Simulation summary

tetragonal Sc2MgGe2 (P4/mbm), neutral Mg vacancy (VMg), relative to the pure elements, supercell of 30 atoms
functional: PBEsol
formation energy: 1.88 eV

trigonal SnHfS4 (P3m1), neutral S vacancy (VS) (site 4 of 8), relative to the pure elements, supercell of 48 atoms
functional: rVV10
formation energy: 1.49 eV

orthorhombic Sn3Pb5Te8 (Cmmm), neutral Pb vacancy (VPb) (site 1 of 3), relative to the pure elements, supercell of 32 atoms
functional: HSE06
remark: doubtful: it includes the strain energy of another functional's geometry
formation energy: 2.10 eV

InGa2PAs2 (P3m1), neutral In vacancy (site 1 of 2), 36-atom cell, from the pure elements
functional: MACE-MPA-0 (machine-learned potential)
formation energy: 1.78 eV